Calculated properties

Task: estimate the PBEsol result for Bi3SbS3Te3 (Cm).
Answer: a 19.96 Å, b-axis length 4.160 Å, lattice parameter c 7.184 Å, mass density 6.888 g cm⁻³, mean nearest-neighbour (NN) spacing 2.811 Å and lattice angle β of the conventional cell 97.13 °

Q: What does PET-OMat-S (machine-learned potential) give for the neutral Si vacancy (next to 1 Mo, 5 Si and 4 W) in W2MoSi6 (C222) (pure-element reservoirs, 36-atom supercell)?
A: The E_form is 0.67 eV.